Simulation summary

| Crystal | Symmetry | Method | ΔH_f [eV atom⁻¹] |
|---|---|---|---|
| Cs2AgBi | Cmcm | r2SCAN | -0.4 |